Calculated properties

Formula & Symmetry & Case & Functional & Remark & Result \\
\hline
amorphous HfO₂ with 6.7 OH per 100 Å² of surface & - & reaction O-H* + HfCp2Me2 → O-Hf(C5H5)Me2* + CpH (HfCp2Me2 = bis(cyclopentadienyl)dimethylhafnium) at a full inhibitor layer of trimethoxy(propyl)silane (bound by Si(nPr)(OMe)3 + H* → SiC5H13O2* + CH4O; 2.5 per nm²), 1.19 nm² cell, gas at 10 Pa & transition-state theory on rev-vdW-DF2//r²SCAN+rVV10 & not checked against measurements; from a constrained structure, not a true saddle; one patch of a glass that a learned potential made; other bonds change too; with estimated vibrations & decadic logarithm of the rate coefficient in s⁻¹ for reaction out of the adsorbed state at 250 °C -27.8 \\
amorphous SiO₂ with 4.1 OH per 100 Å² of surface & - & reaction MeSH → SMe* + H* (by S-H scission, opening one of the surface's Si-O bonds; MeSH = methanethiol), 1.45 nm² cell, gas at 10 Pa & transition-state theory on r²SCAN+rVV10 & this method missed its lab check on sticking probabilities; a lower path may exist; one patch of a glass that a learned potential made; the slab has a lower form; with estimated vibrations & log10 of the prefactor of the reaction from the adsorbed state in s⁻¹ at 250 °C 11.9; decadic logarithm of the rate coefficient in s⁻¹ for reaction out of the adsorbed state at 250 °C -4.2 \\
InGaZnO₄ & P2/m & substitutional Mg on the Zn site adjacent to substitutional Sn on the Ga site, Ga and Zn ordered in rows, charge +1 & r2SCAN meta-GGA & such values missed their lab check, which had only other elements & ΔE_B(Zn 2p) w.r.t. perfect bulk (initial-state approx., 1 atom, 2.8 Å from defect center) 0.59 eV; ΔE_B(Ga 2p) w.r.t. perfect bulk (initial-state approx., 1 atom, 3.6 Å from defect center) 0.31 eV; ΔE_B(Zn 2p) w.r.t. perfect bulk (initial-state approx., 1 atom, 3.6 Å from defect center) 0.53 eV; initial-state ΔE_B(Ga 2p), defective minus perfect crystal, for a single atom 4.3 Å from the defect centre (lower signed value of 2 site types there) 0.27 eV; Ga 2p BE(defective) − BE(pristine), initial state only, single atom, higher-valued of 2 kinds of site at 4.3 Å from the defect centre 0.52 eV \\
cyclopentadienyl formation on Ru(101̄5) via cyclo[CH(O)CHCHCHCH]* → C5H5* + O* & - & - & rev-vdW-DF2 & - & O-C separation at the saddle point for the dissociating bond 1.80 Å; magnitude of the TS imaginary frequency with the slab atoms held fixed 358 cm-1; q_ads(TS), net Bader charge -0.92 e; zero-point energy correction to the forward activation energy -0.04 eV \\
c-Si & - & migration of the Na interstitial, path: the lowest for long-range travel, charge +1 & r2SCAN meta-GGA & - & migration energy barrier 1.20 eV \\
Ni & Fm3̄m & kink in the [011]-directed step bounding the (100) terrace, unreconstructed, from the vicinal (11 -2 1) surface with kinks 7.3 Å apart and terraces 9.0 Å wide, mean over the Ni atoms with 7 neighbours within 2.94 Å & DFT (PBEsol) & - & outward relaxation perpendicular to the vicinal surface relative to the bulk-terminated position -0.12 Å; average bond length change relative to bulk -2.0 %; ε_d − E_F (occupied states only) -1.67 eV; atomic moment μ_at 0.75 μ_B \\